DFT results

1. aniline adsorbed on fluorinated bixbyite In2O3(111), with 3.4 bridging F per nm², coverage 0.56 per nm², intact: ωB97M-V//r²SCAN+rVV10 (remark: not checked against measurements) adsorption energy, negative when adsorption is favourable -2.10 eV
2. PH3 adsorbed on the hydroxylated monoclinic HfO2 (001) surface (7.6 bridging OH/nm²), non-dissociative adsorption, θ = 0.95 nm⁻²: r²SCAN+rVV10 (remark: not checked against measurements) adsorption energy, negative when adsorption is favourable -0.56 eV
3. RuCp2 adsorbed on Si(100)-(2×1), with one H on each dimer atom, non-dissociative adsorption, θ = 0.85 nm⁻²: r²SCAN+rVV10 (remark: not checked against measurements) adsorption energy, negative when adsorption is favourable -0.53 eV
4. O3/Cu2O(111) adsorption system with a bare substrate, non-dissociative adsorption, θ = 0.81 nm⁻²: rev-vdW-DF2//r²SCAN+rVV10 (remark: the gap nearly closes, so it's sensitive to the cell and method; distant slab atoms move, so it may depend on the cell's size; the surface is metastable, as it has a lower form) adsorption energy, negative when adsorption is favourable -2.19 eV
5. Y(MeCp)3 adsorbed on bare Cu(111), coverage 0.67 per nm², intact: rev-vdW-DF2 (remark: the same calculation in r2SCAN+rVV10 missed its lab check) adsorption energy, negative when adsorption is favourable -0.98 eV
6. SiMe3(NMe2) adsorbed on hydroxylated α-Al2O3(0001), with 15.3 bridging OH per nm², non-dissociative adsorption, θ = 0.73 nm⁻²: RPA+rSE@PBEsol//r²SCAN+rVV10 (remark: not checked against measurements) adsorption energy, negative when adsorption is favourable -0.73 eV
7. CH3Cl adsorbed on the Mo/N-terminated (001) surface of β-Mo2N: optB88-vdW//rev-vdW-DF2 (remark: the same calculation in rev-vdW-DF2 missed its lab check) surface binding energy of the adsorbate, E_b (negative if bound) -0.80 eV, ΔE_form with CH4, HCl and H2 gases as the energy reference 0.02 eV
8. WF6 adsorbed on bare bixbyite Y2O3(111), coverage 0.52 per nm², intact: HSE06-D3//r²SCAN+rVV10 (remark: not checked against measurements) adsorption energy, negative when adsorption is favourable -3.25 eV
9. SiH2(NEt2)2 adsorbed on amorphous InGaZnO4 with 6.9 OH per nm², coverage 0.43 per nm², intact: r²SCAN+rVV10 (remark: not checked against measurements; one small patch, and a learned potential made the glass; the surface is metastable, as it has a lower form; at best metastable, as a reacted form is lower in r2SCAN+rVV10; a bond of the surface opens) adsorption energy, negative when adsorption is favourable -1.72 eV
10. AlMe2(OiPr) adsorbed on dried amorphous SiO2, with strained, exposed Si and 1.4 free OH per nm², non-dissociative adsorption, θ = 0.69 nm⁻²: r²SCAN+rVV10 (remark: this method missed its lab check; one small patch, and a learned potential made the glass; counts from the monomer, though the vapour can be largely dimers; the surface is metastable, as it has a lower form; at best metastable, as a reacted form is lower in r2SCAN+rVV10) adsorption energy, negative when adsorption is favourable -2.39 eV
11. C2H6 on Mo(110): rev-vdW-DF2 (remark: this method missed its lab check) surface binding energy of the adsorbate, E_b (negative if bound) -0.25 eV, ΔE_form (ref. CH4(g) and H2(g)) 0.46 eV
12. Co(CO)3(NO)/TiN(100) adsorption system with a bare substrate, non-dissociative adsorption, θ = 0.86 nm⁻²: rev-vdW-DF2 (remark: the same calculation in r2SCAN+rVV10 missed its lab check; partly dissociated, with a bond stretched by over 18%) adsorption energy, negative when adsorption is favourable -1.93 eV
13. Br adatom on the Si-terminated (110) surface of Mo3Si: rev-vdW-DF2 (remark: this method missed its lab check) surface binding energy of the adsorbate, E_b (negative if bound) -2.94 eV, ΔE_form (ref. HBr(g) and H2(g)) -1.26 eV
14. SF6 on mixed F/NH-terminated β-Si3N4(0001), 6.0 F and 6.0 NH per nm², non-dissociative adsorption, θ = 0.67 nm⁻²: HSE06-D3//r²SCAN+rVV10 (remark: not checked against measurements) adsorption energy, negative when adsorption is favourable -0.26 eV
15. RuH2(PF3)4 adsorbed on Al-terminated RuAl(100): optB88-vdW//rev-vdW-DF2 (remark: the same calculation in rev-vdW-DF2 missed its lab check; some starts fell apart, so it may be short-lived) surface binding energy of the adsorbate, E_b (negative if bound) -0.83 eV, formation energy ΔE_f with respect to solid ruthenium and gaseous HF, PH3 and H2 -9.09 eV
16. InMe3 adsorbed on bare α-MoO3(010), non-dissociative adsorption, θ = 0.77 nm⁻²: HSE06-D3//r²SCAN+rVV10 (remark: not checked against measurements; the gap nearly closes, so it's sensitive to the cell and method; at best metastable, as a reacted form is lower in r2SCAN+rVV10) adsorption energy, negative when adsorption is favourable -0.47 eV
17. SiF3N(CH3)2 adsorbed on δ-Ni2Si(100) (b < a < c setting) with Ni termination: RPBE//rev-vdW-DF2 (remark: the same calculation in rev-vdW-DF2 missed its lab check) surface binding energy of the adsorbate, E_b (negative if bound) -0.02 eV, E_form relative to CH4, NH3, SiH4, HF and H2 gases -1.67 eV
18. SiH3(NEt2) adsorbed on bare CoSi2(111), ending in a Si-Co-Si trilayer, non-dissociative adsorption, θ = 0.91 nm⁻²: vdW-DF2 (remark: not checked against measurements; at best metastable, as a reacted form is lower in r2SCAN+rVV10) adsorption energy, negative when adsorption is favourable -0.55 eV
19. H2 on the Al/Ni-terminated (110) surface of NiAl: rev-vdW-DF2 (remark: this method missed its lab check) surface binding energy of the adsorbate, E_b (negative if bound) -0.04 eV
20. CO adsorbed on Ir(111) already carrying 3.9 C adatoms per square nanometre, slab area 1.03 × 10⁻¹⁴ cm² per cell: rev-vdW-DF2 (remark: this method missed its lab check on clean surfaces; the search may have missed a lower arrangement of the layer) surface binding energy of the adsorbate, E_b (negative if bound) -2.04 eV, shift in adsorption energy vs. the clean surface (positive if weaker) 0.14 eV
21. MoCl4/MoSi2(10-11) (hexagonal phase, Si termination): r²SCAN+rVV10//rev-vdW-DF2 (remark: the same calculation in rev-vdW-DF2 missed its lab check; the surface itself rearranges; some starts fell apart, so it may be short-lived) surface binding energy of the adsorbate, E_b (negative if bound) -2.47 eV, formation energy w.r.t. Mo(s) + HCl(g) + H2(g) -3.30 eV
22. SiH3I adsorbed on Co/Si-terminated CoSi(100): RPBE//rev-vdW-DF2 (remark: the same calculation in rev-vdW-DF2 missed its lab check; some starts fell apart, so it may be short-lived) surface binding energy of the adsorbate, E_b (negative if bound) -1.12 eV, ΔE_form with SiH4, HI and H2 gases as the energy reference -1.74 eV
23. H2S adsorbed on fluorinated MgO(111), with 13.1 bridging F per nm², non-dissociative adsorption, θ = 1.09 nm⁻²: ωB97M-V//r²SCAN+rVV10 (remark: not checked against measurements) adsorption energy, negative when adsorption is favourable -0.14 eV
24. TiCl4 on bare TiO2 anatase (101), non-dissociative adsorption, θ = 0.86 nm⁻²: RPA+rSE@PBEsol//r²SCAN+rVV10 (remark: not checked against measurements) adsorption energy, negative when adsorption is favourable -2.50 eV
25. Cl2/InP(110) adsorption system with a bare substrate, non-dissociative adsorption, θ = 0.68 nm⁻²: rev-vdW-DF2//r²SCAN+rVV10 (remark: the same calculation in r2SCAN+rVV10 missed its lab check; at best metastable, as a reacted form is lower in r2SCAN+rVV10) adsorption energy, negative when adsorption is favourable -0.63 eV
26. HiPr-amd adsorbed on Si-terminated NiSi2(111), HiPr-amd: N,N'-diisopropylacetamidine: r²SCAN+rVV10//rev-vdW-DF2 (remark: the same calculation in rev-vdW-DF2 missed its lab check) surface binding energy of the adsorbate, E_b (negative if bound) -1.59 eV, ΔE_form with CH4, NH3 and H2 gases as the energy reference 6.01 eV
27. Ru(dmbd)(CO)3 adsorbed on Ru(0001) precovered with 1.3 dmbd per nm², 1.59 nm² cell, dmbd: 2,3-dimethylbutadiene: RPBE//rev-vdW-DF2 (remark: the same calculation in rev-vdW-DF2 missed its lab check on clean surfaces; a ligand is bound by another atom than usual) surface binding energy of the adsorbate, E_b (negative if bound) -0.55 eV
28. EtCpH adsorbed on Ni/Si-terminated NiSi(010) (axes b < a < c), EtCpH: 1-ethylcyclopentadiene: RPBE//rev-vdW-DF2 (remark: the same calculation in rev-vdW-DF2 missed its lab check) surface binding energy of the adsorbate, E_b (negative if bound) -0.87 eV, ΔE_form (ref. CH4(g) and H2(g)) 7.07 eV
29. cyclo[CH2CH2CH2CHCH] adsorbed on Co(0001): optB88-vdW//rev-vdW-DF2 (remark: the same calculation in rev-vdW-DF2 missed its lab check) surface binding energy of the adsorbate, E_b (negative if bound) -1.06 eV, ΔE_form (ref. CH4(g) and H2(g)) 3.74 eV
30. HfCp2Cl2 adsorbed on 4H-SiC(0001), with one OH on each top Si atom, non-dissociative adsorption, θ = 1.02 nm⁻²: r²SCAN+rVV10 (remark: not checked against measurements; an idealized termination) adsorption energy, negative when adsorption is favourable -0.71 eV
31. AlMe3 adsorbed on GaN(10-10), with one NH2 on each top Ga and one H on each top N, coverage 1.01 per nm², intact: r²SCAN+rVV10 (remark: not checked against measurements; counts from the monomer, though the vapour can be largely dimers) adsorption energy, negative when adsorption is favourable -1.58 eV
32. RuO4* on diamond(100)-2×1 with singly H-terminated dimer atoms, non-dissociative adsorption, θ = 0.99 nm⁻²: rev-vdW-DF2//r²SCAN+rVV10 (remark: not checked against measurements; the gap nearly closes, so it's sensitive to the cell and method) adsorption energy, negative when adsorption is favourable -0.36 eV